{"compound": "clean RuAl(110)", "system": "surface Ru atom (bonded to H, 6 Al and 4 Ru, and to P of the adsorbate; 0.1 Å above the adsorbate-free surface's top heavy atom; one of 2 alike) beside reacted PH3 (split into HP (on Ru) and 2 × H (on Ru)), coverage 1.00 per nm²", "method": "r²SCAN ΔSCF on r²SCAN+rVV10 geometries", "remark": "its lab check passed, but had no case like this; its calibration, in a metal, may not carry over; other products may be lower", "core-level Ru 3d5/2 binding energy (from the Fermi level, calibrated to one measured line) [eV]": 279.22}